Calculated properties

## cyclic CH2CH2CH2CHCHCH adsorbed on the Mo(111) surface
RPBE//rev-vdW-DF2 results
remark: the same calculation in rev-vdW-DF2 missed its lab check
ΔE_form (ref. CH4(g) and H2(g)): 6.07 eV

## cyclic C(CHCH)CHCHCHCH adsorbed on the Ru(0001) surface
rev-vdW-DF2 results
remark: this method missed its lab check
ΔE_form (ref. CH4(g) and H2(g)): 5.17 eV

## H interstitial defect in a low-density amorphous InGaZnO4 network (5.53 g cm⁻³), mean over 5 sites with 2 Zn around the site, Fermi level at the conduction band minimum, against ½H2
hybrid DFT (HSE06) results
remark: a learned potential made the glass; not checked against measurements
defect formation energy for q = -1, with only the hydride counted at q = -1: 0.86 eV